| Crystal | Case | Functional | Remark | Result |
|---|---|---|---|---|
| Si(110) surface with its remaining dangling bonds terminated by H | reaction Si3H8(g) → Si2H5* + SiH3* (dissociative adsorption) at two top atoms that surface each other across a trough (bare Si and bare Si), 1.25 nm² cell | RPBE//r2SCAN+rVV10 | not checked against measurements | E_ads before reaction (negative = bound) 0.38 eV; energy of reaction, from isolated reactants to product -1.48 eV |
| a-SiO2 (4.1 F/nm²) | etch step (*O)2SiF2 + CF2(g) → (*O)SiF2-CF2-*O (CF2 inserting into the Si-O back bond), at a site with one Si that starts bonded to F at 1.56, F at 1.58, O at 1.60 and O at 1.61 Å, whose 1.61 Å bond breaks, 1.45 nm² cell | HSE06-D3(BJ)//r2SCAN+rVV10 | not checked against measurements; one patch of a glass that a learned potential made; one site of one small amorphous model; the surface is metastable, as it has a lower form | adsorption energy E_ads before reaction (negative = exothermic) -0.20 eV; ΔE_rxn from isolated reactants to product -0.71 eV; reaction energy at the most favourable site found (product relative to separated reactants) -0.88 eV |
| stepped silicon (001)-(2×1) surface, rebonded SB edge structure, all other surface sites capped by H | reaction Ge2H6(g) → GeH3* + GeH3* (dissociative adsorption) at two neighbouring rebonded atoms at a step's foot (bare Ge and bare Ge), 4.73 nm² cell | r2SCAN+rVV10 | not checked against measurements | E_ads before reaction (negative = bound) -0.51 eV; energy of reaction, from isolated reactants to product -2.36 eV |